* Zr at the Σ27(115)[1-10] STGB in fcc Cu, one solute per 1.00 nm² of boundary area: RPBE (remark: the same calculation in r2SCAN missed its lab check) segregation energy at the most stable site, relative to a substitutional site in bulk Cu (negative = favorable segregation) -0.73 eV